DFT results

## Co$_2$NiSi$_6$ (Cmmm)
r²SCAN results
remark: doubtful: it includes the strain energy of another functional's geometry
ΔE relative to the I4/mmm configuration: -3.250 meV/atom

## Hf$_2$ZrC$_3$ (Cmmm)
LAK results
remark: doubtful: it includes the strain energy of another functional's geometry
ΔE relative to the I4/mmm configuration: 0.553 meV/atom

## HfZr$_2$TiN$_4$ (F222)
optB88-vdW results
remark: doubtful: it includes the strain energy of another functional's geometry
ΔE relative to the I4/mmm configuration: -3.518 meV/atom

## Pb$_3$STe$_2$ (I4/mmm), I4mm order
PBEsol0 results
remark: doubtful: it includes the strain energy of another functional's geometry
ΔE relative to the I4/mmm configuration: -0.021 meV/atom